| compound | symmetry | case | theory | result |
|---|---|---|---|---|
| orthorhombic RuB<sub>2</sub> | - | - | r²SCAN | 300 K resistivity of 8-nm-wide square nanowires from r2SCAN, corrected for spin-orbit interaction where applicable 40.6 micro-ohm cm; electron transport relaxation time τ<sub>tr</sub> at room temperature (Drude model, r2SCAN, incl. any SOC correction) 13.0 fs; ρ<sub>ph</sub>(77 K) from Ziman's formula (r2SCAN, with any SOC correction) 2.83 micro-ohm cm; bare plasma frequency from the r2SCAN functional, after any correction for spin-orbit effects 3.65 eV; (1/ρ)(dρ/dT) of the phonon-limited resistivity at room temperature in r2SCAN with any SOC correction 0.425 % per K; ratio of worst-direction to best-direction resistivity in r2SCAN, after any SOC correction 1.69 |
| CaYIn | P6<sub>3</sub>/mmc | - | linear response in PBEsol | electron-phonon coupling constant λ 0.12 |
| Ba2MnO3 | C2/c | (10-1) surface | r2SCAN+U | surface energy σ 0.62 J m-2 |
| K2P2S6 | Immm | - | r2SCAN+rVV10 | average volume per atom 25.2 Å3/atom |
| Cu2GaAlTe4 | I-4 | - | strained cells' levels (r2SCAN, without spin-orbit coupling) | hole deformation potential Ξ<sub>h</sub> 1.9 eV |
| AgCu2AsTe4 | I-4 | (123) surface | r2SCAN+rVV10 | surface energy σ 0.42 J m-2 |
| C40 VSi<sub>2</sub> | - | gap: HSE06, wavelength: 365, period: 100, width: 30, height: 150 | Meep, on r2SCAN | ER of the wire-grid polarizer (WGP) at 365 nm 37.5 dB; TM transmittance of the wire-grid polarizer at 365 nm 60 % |
| CaRhBi | Pnma | - | derived from Eliashberg theory (on r2SCAN's linear response, with PBEsol's spin-orbit correction) | thermodynamic critical magnetic field at 0 K 2 mT |